Calculated properties

Mo2ZrSnS8 [P2/m] was studied in MS1, where its calculated band gap equals 0.00 eV.

Within hybrid DFT (HSE06), K2AcBiSe4 [P2/m] is found to have a calculated band gap of 2.35 eV.